{"formula": "ordered AlSb0.75As0.25", "sg": "P-43m", "case": "C_i, chemically ordered alloy", "xc": "DD-RSH-CAM", "remark": "the guest may have taken a host atom's site", "nearest-neighbour C–Al distance, charge state +2 [angstrom]": 2.03}